Simulation summary

Task: estimate the r2SCAN result for Al4GaN2P3 in I-4m2, tetragonal (under biaxial strain of +1.6% in the (001) plane, other dimensions fixed).
Answer: average nearest-neighbour interatomic distance 2.146 Å, smallest first-neighbour distance of gallium 2.316 Å and longest Ga–X distance (X = first-shell neighbor) 2.316 Å

Q: What does r2SCAN give for ordered Ga0.5Al0.5N in C2/m, monoclinic (cell parameters taken from ScAlN2)?
A: The average nearest-neighbour interatomic distance is 2.026 Å and the average of the 5 shortest interatomic distances from the Ga site is 2.117 Å.